Calculated properties

We ran DFT-PBEsol on the band of the skeletal bend at N bonded to two C, Hf and Si (one mode per cell) at the reacting site after the step Hf-O-H* + SiH(NMe2)3 → Hf-O-SiH(NMe2)2* + HNMe2 (earlier: HfCl4 binds at O-H and loses Cl as HCl, then H2O replaces the grafted group's Cl with OH, releasing HCl (three times)) on OH-terminated α-cristobalite SiO<sub>2</sub>(101) with 4.9 single Si-OH groups per nm² (1.6 nm² cell) (remark: such values missed their lab check in r2SCAN+rVV10; the product may have lower forms) and found that its harmonic normal-mode frequency is 407 cm⁻¹.

We ran DFT (r2SCAN) on B<sub>Al</sub>–N<sub>i</sub> in wurtzite AlN (space group P6<sub>3</sub>mc) (charge +1, Cs symmetry, local vibrational mode: the 2nd highest of 2, mostly of atoms other than the defect's N and B, in a phonon gap) (remark: its lab check passed, but had no case like this; the ground state's spin is unsure) and found that its mode frequency (harmonic) is 592 cm⁻¹ and its ω<sub>harm</sub> (defect B: ¹¹B → ¹⁰B) is 593 cm⁻¹.

We ran rev-vdW-DF2 on the band of the bend of SiH bonded to Ge and two Si (2 modes per cell) beside the reacting site before the step Si2H6(g) → Si2H5* + H* (at two bonded surface atoms (bare Si and bare Ge)) on (110)-oriented silicon with hydrogen surface termination outside the reaction site (1.3 nm² cell) and found that its intensity-weighted mean harmonic frequency is 597 cm⁻¹.

When Ga on Si's site next to P on Ge's site in zinc-blende SiGe (space group F-43m) (an ordered alloy, charge 0, C3v symmetry, local vibrational mode: the 2nd highest of 4, mainly a stretch of Ga-P, in a phonon gap) is calculated with HSE06 at r2SCAN's lattice (remark: its lab check passed, but had no case like this), the ω<sub>harm</sub> (64-site cell, 1 k-point) is 300 cm⁻¹.

When the band of the bend of CH bonded to two C and Ru (the 2nd highest in wavenumber of 6 such; one mode per cell) at the reacting site after the step RuCp2 → Ru(C5H5)* + C5H5* on bare W(110) (1.1 nm² cell) is calculated with DFT-PBEsol (remark: such values missed their lab check in r2SCAN+rVV10; the product may have lower forms), the harmonic normal-mode frequency is 1224 cm⁻¹.

When the band of the Ru-C stretch of C bonded to O and Ru (one mode per cell) at the reacting site after the step Ru(dmbd)(CO)3 → Ru(dmbd)(CO)2* + CO (dmbd = 2,3-dimethylbutadiene) on surface-hydroxylated α-Al<sub>2</sub>O<sub>3</sub>(0001) with bridge-bonded OH at an areal density of 15.3 nm⁻² (1.4 nm² cell) is calculated with r2SCAN+rVV10 (remark: such values missed their lab check in r2SCAN+rVV10; the product may have lower forms; less sure, as it couples to atoms that were held), the harmonic normal-mode frequency is 499 cm⁻¹.

When the band of the symmetric C-H stretch of CH3 bonded to Al (one mode per cell) at the reacting site before the step Cl* + AlMe2* → AlMe2Cl (earlier: AlMe2Cl monomer dissociates at its bond to Cl) on bare Ir(111) (1.0 nm² cell) is calculated with DFT-PBEsol (remark: such values missed their lab check in r2SCAN+rVV10), the harmonic normal-mode frequency is 2945 cm⁻¹.

We ran r2SCAN+rVV10 on the band of the torsion of CH3 bonded to three Mo (one mode per cell) at the reacting site after the step InMe3 → InMe2* + Me* on adsorbate-free Mo(110) (1.1 nm² cell) (remark: such values missed their lab check in r2SCAN+rVV10; the product may have lower forms) and found that its harmonic normal-mode frequency is 488 cm⁻¹ and its harmonic frequency of the deuterated isotopologue (D replacing H) is 347 cm⁻¹.

We ran RPBE at r2SCAN's lattice on S<sub>C</sub>–C<sub>i</sub> in cubic diamond (C) (charge +2, C1 symmetry, local vibrational mode: the highest of 3 found about its light atoms, mainly a stretch of C-C) and found that its mode frequency (harmonic) is 1824 cm⁻¹.

We ran rev-vdW-DF2 on the band of the symmetric Si-N stretch of NH bonded to two Si (mixed with the motion of the slab's own bonds; one mode per cell) at the reacting site after the step N-H* + SiCl4 → N-SiCl3* + HCl on β-Si<sub>3</sub>N<sub>4</sub>(0001) surface terminated with 6.0 NH<sub>2</sub> and 6.0 NH per nm² (1.5 nm² cell) (remark: such values missed their lab check in r2SCAN+rVV10; the product may have lower forms; less sure, as it couples to atoms that were held) and found that its harmonic normal-mode frequency is 754 cm⁻¹.

We ran RPBE at r2SCAN's lattice on C<sub>O</sub>–Ti<sub>Zr</sub> in monoclinic ZrO<sub>2</sub> (space group P2<sub>1</sub>/c) (charge +4, at a 3-fold site of O, C1 symmetry, local vibrational mode: the highest of 2, mainly a stretch of O-C) (remark: its lab check passed, but had no case like this; the structure may be metastable in r2SCAN) and found that its mode frequency (harmonic) is 1428 cm⁻¹.

When B<sub>Ga</sub>–Sc<sub>Ga</sub> in wurtzite GaN (charge +1, Cs symmetry, local vibrational mode: the highest of 8, mainly a stretch of N-B) is calculated with DFT (r2SCAN), the mode frequency (harmonic) is 1005 cm⁻¹, the ω<sub>harm</sub> (defect B: ¹¹B → ¹⁰B) is 1038 cm⁻¹ and the harmonic vibrational frequency with one ¹⁴N atom 1.49 Å from the defect's B replaced by ¹⁵N is 997 cm⁻¹.

When Al on Hf's site next to C on O's site in HfZrO4 (space group Pc) (polar orthorhombic phase, Hf and Zr in alternate (001) planes, charge 0, at a 3-fold site of O, C1 symmetry, local vibrational mode: the 2nd highest of 2) is calculated with PBEsol at r2SCAN's lattice (remark: its lab check passed, but had no case like this; may lie within the host's longitudinal optical band), the mode frequency (harmonic) is 809 cm⁻¹.

When the band of the W-F stretch of F bonded to Ru and W (the higher in wavenumber of 2 such; one mode per cell) at the reacting site after the step WF6 → WF5* + F* on adsorbate-free Ru(0001) (1.0 nm² cell) is calculated with DFT-PBEsol (remark: such values missed their lab check in r2SCAN+rVV10; the product may have lower forms), the harmonic normal-mode frequency is 424 cm⁻¹.

When the band of the Hf-O stretch of OH bonded to two Hf (mixed with the bend of OH bonded to two Hf; 2 modes per cell) at the reacting site after the step O-H* + TaCl5 → O-TaCl4* + HCl on hydroxylated (-111) surface of monoclinic HfO<sub>2</sub> with 2.3 terminal OH/nm² and 2.3 bridging OH/nm² (1.3 nm² cell) is calculated with r2SCAN+rVV10 (remark: such values missed their lab check in r2SCAN+rVV10; the product may have lower forms; less sure, as it couples to atoms that were held), the intensity-weighted mean harmonic frequency is 512 cm⁻¹.

We ran DFT-PBEsol on the band of the rock of CH3 bonded to Al and Rh (the lower in wavenumber of 2 such; one mode per cell) at the reacting site after the step AlMe3 → AlMe2* + Me* on adsorbate-free Rh(111) (1.0 nm² cell) (remark: such values missed their lab check in r2SCAN+rVV10; the product may have lower forms) and found that its harmonic normal-mode frequency is 562 cm⁻¹.

We ran r2SCAN+rVV10 on the band of the C-C stretch of CH3 bonded to C (mixed with the rock of CH3 bonded to C; the 2nd highest in wavenumber of 3 such; one mode per cell) at the reacting site before the step O-H* + O-SiH2(NHtBu)* → (O)2SiH2* + tBuNH2 (earlier: SiH2(NHtBu)2 binds at O-H and loses NHtBu as tBuNH2) on amorphous InGaZnO4 with 6.9 OH per nm² (1.2 nm² cell) (remark: such values missed their lab check in r2SCAN+rVV10; one small patch, and a learned potential made the glass) and found that its harmonic normal-mode frequency is 919 cm⁻¹ and its harmonic frequency of the deuterated isotopologue (D replacing H) is 734 cm⁻¹.

When B<sub>Ga</sub>–Zn<sub>Ga</sub> in zinc-blende GaAs (space group F-43m) (charge -1, Cs symmetry, local vibrational mode: the 2nd highest of 3) is calculated with HSE06 at r2SCAN's lattice, the ω<sub>harm</sub> (64-site cell, 1 k-point) is 520 cm⁻¹.

We ran RPBE at r2SCAN's lattice on Na<sub>Mg</sub>–H<sub>i</sub> in MgO (space group Fm-3m) (charge 0, Cs symmetry, local vibrational mode: the 2nd highest of 3, a bend or wag of H across its bond to O) and found that its mode frequency (harmonic) is 1186 cm⁻¹.